A (001)-oriented surface of orthorhombic MoCoB2 (Pnma) (spin polarization neglected) was studied in r²SCAN, where its work function equals 4.99 eV. orthorhombic Ba2HgS3 (Pnma) was studied in r²SCAN, where its formation energy equals -1.73 eV atom⁻¹. Interstitial C in Pd6Al5 (Immm) was studied in r²SCAN (remark: sensitive to the k-mesh, with the framework broken), where its interstitial carbon binding energy equals -2.79 eV. Within r²SCAN, rhombohedral Ce2Mn2Co15 (R-3m) is found to have an elastic shear modulus of 42 GPa and a Young's modulus of 115 GPa.